Calculated properties

| Compound | Symmetry | System | Theory | Remark | Result |
|---|---|---|---|---|---|
| tantalum mononitride (TaN) | P-62m, hexagonal | solute Pd atoms, chemical potentials bounded by the elemental phases or spontaneous vacancy formation, competing compounds not considered | PBEsol on r²SCAN geometries | not checked against measurements; may not be converged with the cell's size; this route is in doubt | equilibrium interstitial diffusion activation energy Q in the Ta-rich limit, measured from its lowest-energy site 6.89 eV; equilibrium interstitial diffusion activation energy Q in the N-rich limit, measured from its lowest-energy site 9.58 eV |
| amorphous Ga-Zn oxide (Ga:Zn = 1:2) | - | Zn atom (bonded to 3 O; 2.41 Å from the defect) at an O vacancy (charge +2; the missing O was bonded to 4 Zn; nearest metals Zn at 1.9 Å, Zn at 2.1 Å, Zn at 2.4 Å, Zn at 3.0 Å and Zn at 3.3 Å) | HSE06 on r²SCAN geometries | such values missed their lab check; a learned potential made the glass; the sign means little, as η is near 1 | electric quadrupole interaction constant C_Q(⁶⁷Zn) -47.2 MHz |
| N vacancy near the interface of Si3N4 on polar Al0.25Ga0.75N surfaces | - | Al0.25Ga0.75N(0001) metal face/a-Si3N4 interface 1, 5.0 Å into the Si3N4, at a site bonded to 3 Si | r²SCAN | one site in one model; a metastable level in HSE06; the glass itself may hold the carrier; includes a wider rearrangement of the stack; the carrier is trapped on other atoms nearby; its rebonding leaves an atom further out short of a bond; the same calculation in HSE06 missed its lab check | E(+3/+2) − E_V, with E_V of Al0.25Ga0.75N 0.67 eV |
| pristine (110) surface of rutile TiO2 | - | ordered monolayer of the carboxylic acid C13H26O2 (R-COOH → RCOO* + H*, R = dodecyl, H* on a surface anion) | rev-vdW-DF2 | not checked against measurements; sensitive to the slab's thickness; a small difference, which magnifies errors; at one density or more, not every molecule is bonded to the surface; at one density or more, protons moved, so the layer isn't quite the equation's product | differential reaction energy per molecule from 3.49 to 5.23 molecules/nm² (negative = favorable) -1.8 eV |
| adsorbed acacH (enol) on the bare IrO2(110) surface | - | not dissociated, surface concentration 0.83E14 cm-2 | vdW-DF2 | the thin slab distorts; at best metastable, as a reacted form is lower in r2SCAN+rVV10 | shortest interfacial C-Ir bond, adsorbate C to substrate Ir 2.15 angstrom |
| wurtzite GaN | P63mc | P on N's site next to interstitial N, charge -1, C1 symmetry, local vibrational mode: the 3rd highest of 3 found about its light atoms, shared by the defect's P and N, in a phonon gap | r²SCAN | - | fraction of the mode's kinetic energy on a Ga atom 2.04 Å from the defect's N atom 0.03; inclination to the c axis of the motion of the phosphorus atom in the defect 48 degrees |
| Ge(001) 2×1 surface without co-adsorbates | - | reaction PHC(CH3)3* → PC(CH3)3* + H* (decomposition of an adsorbed fragment; the group's H moves to a surface Ge atom that is bonded to its site, and its P atom bonds to a surface Ge atom that is bonded to its site) at neighbouring atoms of two dimers in one row (Ge-PHC(CH3)3 and Ge-H), periodic surface cell, 2.56 nm² | r²SCAN+rVV10 | - | ΔZPE‡ -0.09 eV; zero-point energy correction to the reaction energy -0.03 eV |
| TiN(111)/orthorhombic Hf0.5Zr0.5O2/TiN(111) stack with 5.6 additional O atoms per nm² | - | N on O's site (4.0 Å into the orthorhombic Hf0.5Zr0.5O2 from the electrode's outer plane that the polarization points towards; nearest its centre are N at 0.0 Å, Hf at 2.0 Å and Zr at 2.1 Å) in a stack | PBEsol on r²SCAN geometries | atoms' shifts narrowly missed their lab check; one small model of the interface; the oxide has a head-to-head domain wall | defect-induced initial-state O 1s binding-energy shift for one atom 2.6 Å from the defect center (lower-valued of 2 site types at that distance) -0.11 eV; initial-state O 1s core-electron binding energy shift (ΔCEBE) induced by the defect on one atom lying 2.6 Å from its centre, the higher in value of 2 classes at that radius 0.00 eV; change in initial-state O 1s binding energy caused by the defect at one atom 2.7 Å from its centre -0.04 eV; change in initial-state O 1s binding energy caused by the defect at one atom 2.8 Å from its centre -0.01 eV; change in initial-state O 1s binding energy caused by the defect at one atom 3.2 Å from its centre -0.05 eV; mean initial-state O 1s core-electron binding energy shift (ΔCEBE) induced by the defect on 2 atoms lying 3.3 Å from its centre -0.08 eV |
| α-Al2O3 | R-3c | Mg on Al's site next to interstitial Cu, charge +1, spin 1/2, about C1 symmetry, nucleus: O with 4 Al at 1.91 to 2.11 Å and 1 Cu at 1.96 Å, 1.96 Å from the atom with the most spin | r²SCAN on HSE06 geometries | - | ¹⁷O nuclear quadrupole coupling e²Qq/h 2.09 MHz; integrated spin magnetization in the atom's Voronoi volume 0.078 electrons |
| non-polar orthorhombic HfO2 (space group Pbcn) co-doped with 3.12 cat.% Si and 3.12 cat.% Ti | - | fully relaxed Hf30SiTiO64 supercell, one special quasi-random structure | r²SCAN | not checked against measurements | min(a_pc, b_pc, c_pc) 4.876 angstrom; intermediate edge length of the pseudocubic cell 5.181 angstrom; max(a_pc, b_pc, c_pc) 5.700 angstrom |
| non-crystalline In-Zn oxide of metal composition In:Zn = 1:3 | - | Zn atom (bonded to 4 O at 1.96 to 2.01 Å), undefected host, quenched structure no. 5 | r²SCAN | such values missed their lab check; a learned potential made the glass | electric quadrupole interaction constant C_Q(⁶⁷Zn) 19.9 MHz; quadrupolar asymmetry parameter η_Q 0.53 |
| CH3CH/D0_23-ZrAl3(110) (Al-terminated) | - | - | rev-vdW-DF2 | - | nearest-neighbour C_ads–Al_surf distance 2.00 angstrom; longest C-H bond length in the adsorbate 1.11 angstrom; r(C–C) within the adsorbate 1.53 angstrom |
| Ta atom dissolved interstitially in amorphous Ru70Ta30 | - | initially placed in the largest voids and relaxed, averaged over sites | r²SCAN | not checked against measurements; a learned potential made the glass | solution energy relative to bulk Ta -0.34 eV |
| HfZrO4 | Pc | Al on Zr's site next to Y on Zr's site, polar orthorhombic phase, Hf and Zr in alternate (001) planes, charge 0, atom: Al with 6 O at 1.84 to 2.17 Å, part of the defect | HSE06 ΔSCF on r²SCAN geometries | such values missed their lab check, which had only other elements | Al 2p core-level binding energy shift relative to substitutional Al on the Hf site in charge state -1 0.30 eV |
| supported Ta_4 cluster on NH2- and NH-covered β-Si3N4(10-10) (4.5 and 4.5 per nm², respectively) | - | lowest-energy structure found, unreacted with the surface | HSE06+D3(BJ)//r²SCAN+rVV10 | the same calculation in r2SCAN+rVV10 missed its lab check; may include a change of the surface itself; rests on an intact structure that is metastable against reacting with the surface | E_b/n relative to isolated adatoms (positive = attractive) 2.85 eV; cluster binding energy per atom with respect to atoms in vacuum (> 0 if bound) 4.75 eV; energy required to break up into separate 2- and 2-atom clusters on the surface 5.24 eV |
| glassy HfAl2O5 | - | reaction Hf-O + NH3 → Hf-NH2 + H-O of one molecule with one Hf-O bond, typical-bond average, N = 3 | r²SCAN on r²SCAN+rVV10 geometries | the same calculation in r2SCAN+rVV10 missed its lab check on reaction energies; a learned potential made the glass; the search is unsure in glasses with a metal; at some sites the attacked bond doesn't fully break | reaction energy relative to the gas-phase molecule and the pristine glass (negative = exothermic) 2.08 eV |
| bond cleavage in CoH(PF3)4* yielding Co(PF3)4* and H* on the Co/Si-terminated (100) facet of CoSi decorated with Si adatoms at 12.8 nm⁻² | - | cell cross-section 1.56 nm^2 | harmonic transition-state theory on RPBE//rev-vdW-DF2 | no saddle was found on the path; the reactant is unbound in this method, so this means little | lg(k_fwd/s⁻¹) at 200 °C 7.2; lg(k_fwd/s⁻¹) at 300 °C 8.4; lg(k_fwd/s⁻¹) at 400 °C 9.2 |
| zinc-blende indium(III) arsenide | F-43m, cubic | La_{In} center, charge state q = 0 | r²SCAN + T-matrix and Boltzmann transport | this method missed its lab check; the host's gap nearly or wholly closes in this functional | k_L (300 K, defect conc. 1e17 cm⁻³) 24.0 W/(m K); lattice thermal conductivity at 300 K for a defect concentration of 1 × 10¹⁸ cm⁻³ 22.5 W/(m K); 300 K lattice thermal conductivity at a defect density of 1E19 cm-3 17.3 W/(m K); lattice contribution to the thermal conductivity at 300 K with 1 × 10²⁰ defects per cm³ 10.0 W/(m K); phononic thermal conductivity at 300 K with 1 × 10²¹ defects per cubic centimetre 4.74 W/(m K) |
| gas-phase ion-pair dissociation e⁻ + TaF5(OH2) → TaF4(OH2)⁺ + F⁻ + e⁻ | - | - | CCSD(T)//ωB97X-D3(BJ) | not checked against measurements | reaction threshold energy from thermochemistry at 0 K 9.56 eV |
| gas-phase dissociation SbH2(NEt2)⁻ → SbH(NEt2) + H⁻ | - | - | ωB97M-V//ωB97X-D3(BJ) | not checked against measurements; the ion is at best metastable | dissociation energy at 0 K 1.62 eV |
| amorphous Ta2O5 surface at a coverage of 4.7 OH per nm² | - | C atom (in C2H3O2; bonded to 3 H and C) of reacted acetic acid (split into C2H3O2 (on Ta) and H (on O)), 0.79 nm⁻² coverage | r²SCAN ΔSCF on r²SCAN+rVV10 geometries | its lab check passed, but had no case like this; one small patch, and a learned potential made the glass; the surface is metastable, as it has a lower form; other products may be lower | E_B(C 1s) (adsorbate-free surface E_vac = 0, calibrated to one experimental line) 289.53 eV |
| amorphous Ga-Zn oxide (Ga:Zn = 1:5) | - | O atom (bonded to 3 Zn; 2.80 Å from the defect) at an O vacancy holding two H (charge 0; as two H on metals; the missing O was bonded to 1 Ga and 3 Zn; nearest metals Zn at 1.6 Å, Ga at 2.0 Å, Zn at 2.2 Å, Zn at 2.3 Å and Ga at 3.3 Å) | HSE06 on r²SCAN geometries | such values missed their lab check; a learned potential made the glass | ¹⁷O QCC (C_Q) 4.49 MHz |
| single Ir-for-Mo substitution in the uppermost atomic plane of Mo(100) | - | - | rev-vdW-DF2 | - | z(Ir) − z(top atoms of clean surface) -0.12 angstrom; off-center displacement of Ir 0.25 angstrom; Ir–Mo NN distance 2.63 angstrom; AIM atomic charge q_Ir -1.03 e; maximum displacement of the host atoms 0.30 angstrom |
| the gas-phase addition Nb((CH3)3CN)(N(CH3)2)3 + Si2H6 → Nb(SiH3NC(CH3)3)(N(CH3)2)3(SiH3) | - | - | r²SCAN-D4//ωB97X-D3(BJ) | not checked against measurements | enthalpy of reaction at 298 K -2.1 kJ mol⁻¹ |